Computed values

1. bare Si(100), with buckled dimers (p(2×2)) versus amorphous Si2N2O with 1.7 NH2, 3.4 OH and 3.4 NH per nm², initial uptake of SiHCl3 with no inhibitor, gas-phase precursor at a pressure of 10 Pa: transition-state theory on r2SCAN+rVV10 (no better than guessing on published processes) (remark: this method missed its lab check on sticking probabilities; first steps on ideal surfaces, not a film's selectivity; one patch of a glass that a learned potential made; the slab has a lower form; this approach missed its lab check on selectivity) log10 of the uptake rate on bare Si over that on Si2N2O (400 °C) 1.3, log10 of the uptake rate on bare Si over that on Si2N2O (500 °C) 1.3, log10 of the uptake rate on bare Si over that on Si2N2O (600 °C) 1.2